{"formula": "normal-density amorphous SiO2 generated by bond switching", "case": "reaction Si-O + HF → Si-F + H-O of one molecule with one Si-O bond, lowest found in a search over such bonds", "xc": "r2SCAN+rVV10", "remark": "barely checked against measurements; the glass is a bond-switching model; probably about 0.2 eV too low, to judge by coupled cluster on molecules; the attacked bond doesn't fully break", "transition-state energy (relative to the free gas and the empty glass) [eV]": 0.11}
{"formula": "bare Ru(0001)", "case": "reaction AlMe2(OiPr) → AlMe(OiPr)* + Me* (AlMe2(OiPr) = isopropoxodimethylaluminium) at a full inhibitor layer of acetic acid (bound by AcOH → C2H3O2* + ½ H2; 7.6 per nm²), less one molecule per cell,, 1.57 nm² cell", "xc": "rev-vdW-DF2//r2SCAN+rVV10", "remark": "not checked against measurements; from a constrained structure, not a true saddle", "transition-state energy (relative to the separated reactants) [eV]": 0.12, "activation barrier (from the adsorbed state) [eV]": 0.85}
{"formula": "amorphous Si3N4 film surface with NH2 and NH site densities of 4.3 and 4.3 nm⁻², respectively", "case": "reaction Mo(CO)6 → MoC6O6(NH2)* (in which the surface's Si-N bond parts, with what it took from the surface in brackets) at a full inhibitor layer of HCOOH (bound by HCOOH + NH2* → CHO2* + NH3; 4.3 per nm²), 1.16 nm² cell", "xc": "r2SCAN+rVV10", "remark": "not checked against measurements; its edge-sharing tetrahedra may be unusually reactive; one patch of a glass that a learned potential made; the slab has a lower form", "transition-state energy (relative to the separated reactants) [eV]": 0.86, "activation barrier (from the adsorbed state) [eV]": 1.42, "shift of the transition-state energy by the inhibitor (inhibited less uninhibited surface, each at its best site) [eV]": -0.14, "reaction energy (from the separated reactants to the adsorbed products) [eV]": -0.68}